{"compound": "Ta2O5", "space_group": "Cmmm", "system": "(010) surface, 13.0 Å film", "method": "PBE", "remark": "doubtful: it includes the strain energy of another functional's geometry", "surface energy σ [J m⁻²]": 0.60}
{"compound": "Y2ScInN4", "space_group": "C2/m", "system": "(010) surface, 5.0 Å film", "method": "HSE03", "remark": "doubtful: the step to a band edge, which was taken from another method's bands, may not hold here", "calculated smallest direct gap [eV]": 0.697}
{"compound": "GaAlSc2O6", "space_group": "Cm", "method": "SevenNet-l3i5 (machine-learned potential)", "GH [GPa]": 62.83, "modulus of elasticity (Hill average) [GPa]": 165.9, "Γ-point frequency of the computational cell's topmost phonon branch [cm^-1]": 749.3, "formation energy referenced to the Cm phases of ScAlO3 and ScGaO3 [meV atom⁻¹]": -8.588, "Poisson's ratio (Voigt–Reuss–Hill average)": 0.320, "longitudinal sound speed in the polycrystalline material [km s⁻¹]": 7.563}
{"compound": "ordered AlAs0.5Sb0.5", "space_group": "P3m1", "system": "neutral As antisite on the Sb site (AsSb) (site 3 of 3), 48-atom cell, from the pure elements", "method": "MACE-MPA-0 (machine-learned potential)", "ΔEf [eV]": -0.67}